Compound, Space group, Case, Functional, Remark, Surface formation energy [J m-2]
B8Li3N9, Cm, (2 0 1) surface plane, r2SCAN+rVV10, -, 0.64
CaHNiSi, Pnma, "(1 0 3) surface plane, non-spin-polarized", r2SCAN+rVV10, -, 1.08
CsGe2Sr, Pmmn, (0 0 1) surface plane, DFT-PBE, -, 0.04
KS2Sc, R-3m, (10-14) surface plane, DFT-PBE, -, 0.30
Li2Pt, P6/mmm, (30-31) surface plane, DFT-r2SCAN, -, 0.93
3R-AgCoO2, -, "(11-20) surface plane, non-spin-polarized", r2SCAN+rVV10, -, 1.95
Hf2IrAl3, R-3m, (11-23) surface, DFT-r2SCAN, -, 2.05
CuFe2S6, P21/c, "(1 0 0) surface plane, different surface termination, without spin polarization", r2SCAN+rVV10, -, 1.19
BaAgGe, P63/mmc, (10-13) surface, DFT-PBE, -, 0.60
CeRh2In, Fm-3m, (110) surface, DFT-PBE, -, 0.75
Ba2Bi, I4/mmm, (110) surface, DFT-PBE, perhaps lowered by a distortion, 0.31
BRe2, I4/mcm, (0 0 1) surface plane, DFT-PBE, -, 2.33
BaBeHP, P3m1, (01-12) surface plane, r2SCAN+rVV10, -, 0.90
AcSi2P2N7, Pmn21, (211) surface, DFT-r2SCAN, may be polar, 1.93
Ga4Zr5, P63/mcm, (10-12) surface plane, DFT-r2SCAN, -, 1.77
LaN2Th, I41/amd, (1 0 0) surface plane, DFT-r2SCAN, -, 0.89
tetragonal CaSi2, -, (1 0 1) surface plane, DFT-r2SCAN, -, 0.77
NOP, P32, (11-20) surface plane, DFT-r2SCAN, may be polar, 1.72
Ac3Ge2Pt, Pnma, (2 0 1) surface plane, DFT-r2SCAN, -, 0.83
F2Hg, P-3m1, (10-13) surface plane, rev-vdW-DF2, perhaps lowered by a distortion, 0.13
Mo2SbTa7, P4/nmm, (0 0 1) surface plane, r2SCAN+rVV10, -, 0.37
Al2O7Rh2Zn, P63mc, (10-11) surface plane, DFT-r2SCAN, may be polar, 2.17
TaMoAs2S4, P2/m, (001) surface, DFT-r2SCAN, -, 0.05
Ac2Ni2Hg, Cmmm, "(010) surface, no spin", r2SCAN+rVV10, -, 0.90
IrRe, Pmma, (1 0 0) surface plane, DFT-r2SCAN, -, 3.07
BaPtSi3, I4mm, "(110) surface, another cut", DFT-PBE, -, 0.85
AsHf, P-6m2, (20-21) surface plane, r2SCAN+rVV10, -, 1.63
LiPtGa2, Fm-3m, (331) surface, DFT-PBE, -, 0.81
KN7P4, Pmn21, (0 0 1) surface plane, DFT-r2SCAN, may be polar, 1.61
LaRu2Si2, I4/mmm, (001) surface, r2SCAN+rVV10, -, 1.60
CuH2LiPd2, Cmmm, (1 1 0) surface plane, r2SCAN+rVV10, -, 1.15
AcPdP, I41md, (105) surface, DFT-r2SCAN, -, 1.10